Within rev-vdW-DF2, Sn2Ti2SSe7 (space group P3m1) (+2.4% uniaxial strain along [11-20], other dimensions held) is found to have a mean distance to the nearest neighbour of 2.618 Å, a shortest distance from Sn to its first shell of neighbours of 2.698 Å and a longest distance from Sn to its first shell of neighbours of 2.718 Å. Within PBEsol, a 2D form of ordered Zn$_{0.5}$Hg$_{0.5}$Br$_2$ (ε$_{biax}$ = +2.4% in plane) is found to have a mean distance to the nearest neighbour of 2.662 Å, a height between the outermost atoms of 2.991 Å, a shortest distance from Zn to its first shell of neighbours of 2.610 Å and a longest distance from Zn to its first shell of neighbours of 2.665 Å. Within r²SCAN, ordered Hf$_{0.25}$Ti$_{0.25}$Zr$_{0.5}$O$_2$ (space group P$\bar{1}$) (under biaxial strain of +3% in the (001) plane, other dimensions fixed) is found to have a mean distance to the nearest neighbour of 2.052 Å, a shortest distance from O to its first shell of neighbours of 1.985 Å and a longest distance from O to its first shell of neighbours of 2.169 Å. A 2D form of molybdenum trisulphide was studied in PBE, where its mean distance to the nearest neighbour equals 2.194 Å, its height between the outermost atoms equals 7.016 Å, its lattice constant a equals 4.434 Å and its mean distance from the S site to its first shell of neighbours equals 2.272 Å. ordered GaAs$_{0.25}$Sb$_{0.75}$ (space group Amm2) (uniaxial [010] strain of +1%, laterally clamped) was studied in PBE, where its mean distance to the nearest neighbour equals 2.606 Å, its shortest distance from As to its first shell of neighbours equals 2.552 Å and its longest distance from As to its first shell of neighbours equals 2.590 Å. Within PBEsol, PtFe (space group P4/mmm) (with the lattice vectors of MnFe) is found to have a mean distance to the nearest neighbour of 2.433 Å and a mean distance from the Pt site to its 12 nearest neighbours of 2.434 Å. platinum(IV) sulfide (space group P$\bar{3}$m1) (under biaxial strain of +2% in the (0001) plane, other dimensions fixed) was studied in PBE+D3(BJ), where its mean distance to the nearest neighbour equals 2.412 Å, its shortest distance from Pt to its first shell of neighbours equals 2.412 Å and its longest distance from Pt to its first shell of neighbours equals 2.412 Å. Fe$_2$Pt$_2$PdNi (space group Cm) (uniaxial [100] strain of +3.6%, laterally clamped) was studied in LDA, where its mean distance to the nearest neighbour equals 2.597 Å, its shortest distance from Pt to its first shell of neighbours equals 2.592 Å and its longest distance from Pt to its first shell of neighbours equals 2.721 Å. HfTa3NbC5 (space group I4mm) (+1.5% biaxial strain in the (100) plane, other dimensions held) was studied in PBEsol, where its mean distance to the nearest neighbour equals 2.245 Å, its shortest distance from Ta to its first shell of neighbours equals 2.230 Å and its longest distance from Ta to its first shell of neighbours equals 2.265 Å. V6FeAu (space group Pm-3) (on the lattice of V6FeNi) was studied in PBEsol, where its mean distance to the nearest neighbour equals 2.285 Å and its mean distance from the Au site to its 12 nearest neighbours equals 2.594 Å. Within PBEsol, ordered W$_3$Ga$_{0.5}$Al$_{0.5}$ (space group Pm$\bar{3}$) (uniaxial [110] strain of +2.4%, laterally clamped) is found to have a mean distance to the nearest neighbour of 2.565 Å, a shortest distance from Ga to its first shell of neighbours of 2.778 Å and a longest distance from Ga to its first shell of neighbours of 2.826 Å. BaPbO$_2$S (space group P4/mmm) (with the lattice vectors of BaSnO$_2$S) was studied in PBE, where its mean distance to the nearest neighbour equals 2.393 Å and its mean distance from the Pb site to its 4 nearest neighbours equals 2.138 Å. Within PBE, B$_2$AlP$_2$Sb (space group P3m1) (with the lattice vectors of B$_2$AlP$_2$As) is found to have a mean distance to the nearest neighbour of 2.009 Å and a mean distance from the Sb site to its 3 nearest neighbours of 2.175 Å. Ge$_2$Sc$_2$O$_5$ (space group P$\bar{3}$m1) (with the lattice vectors of Ge$_2$Ga$_2$O$_5$) was studied in rev-vdW-DF2, where its mean distance to the nearest neighbour equals 2.153 Å and its mean distance from the Sc site to its 3 nearest neighbours equals 1.966 Å. Within PBEsol, ZnCo2Ge (space group Fm-3m) (on the lattice of MnCo2Ge) is found to have a mean distance to the nearest neighbour of 2.448 Å and a mean distance from the Zn site to its 8 nearest neighbours of 2.448 Å. body-centered cubic gold was studied in PBEsol (remark: doubtful), where its mean distance to the nearest neighbour equals 2.822 Å and its mean distance from the Au site to its 8 nearest neighbours equals 2.822 Å. Within PBE, ordered PdCuIn$_{0.5}$Ga$_{0.5}$ (space group P$\bar{6}$m2) (with the lattice vectors of Ni$_2$Cu$_2$InGa) is found to have a mean distance to the nearest neighbour of 2.491 Å and a mean distance from the Pd site to its 14 nearest neighbours of 2.753 Å. BiScO3 (space group Pnma) (+3% uniaxial strain along [100], other dimensions held) was studied in PBEsol, where its mean distance to the nearest neighbour equals 2.154 Å, its shortest distance from Sc to its first shell of neighbours equals 2.115 Å and its longest distance from Sc to its first shell of neighbours equals 2.161 Å. Within r²SCAN, Pt3Zn3Sn2 (space group Pmm2) (+2% uniaxial strain along [100], other dimensions held) is found to have a mean distance to the nearest neighbour of 2.650 Å, a shortest distance from Sn to its first shell of neighbours of 2.715 Å and a longest distance from Sn to its first shell of neighbours of 3.018 Å. Within PBE+D3(BJ), ZrReSe$_4$ (space group P$\bar{6}$m2) (uniaxial [11$\bar{2}$0] strain of +2.4%, laterally clamped) is found to have a mean distance to the nearest neighbour of 2.607 Å, a shortest distance from Se to its first shell of neighbours of 2.541 Å and a longest distance from Se to its first shell of neighbours of 2.675 Å. ordered CdHf$_{0.5}$Ti$_{0.5}$O$_3$ (space group R3) (with the lattice vectors of Cd$_2$HfZrO$_6$) was studied in PBE, where its mean distance to the nearest neighbour equals 2.047 Å and its mean distance from the Ti site to its 6 nearest neighbours equals 2.035 Å. Sc2Ni2SnSe (space group R3m) (on the lattice of Sc2Ni2SnTe) was studied in PBEsol, where its mean distance to the nearest neighbour equals 2.585 Å and its mean distance from the Se site to its 4 nearest neighbours equals 2.611 Å. Within rev-vdW-DF2, MnCl2 (space group C2/m) (on the lattice of MnBr2) is found to have a mean distance to the nearest neighbour of 2.573 Å and a mean distance from the Cl site to its 3 nearest neighbours of 2.576 Å. Within PBE+D3(BJ), TaW$_2$SnSe$_3$S$_5$ (space group P3m1) (under biaxial strain of +2.4% in the (0001) plane, other dimensions fixed) (remark: doubtful: the k-mesh, or the interpolation on it, may be too coarse) is found to have a mean distance to the nearest neighbour of 2.520 Å.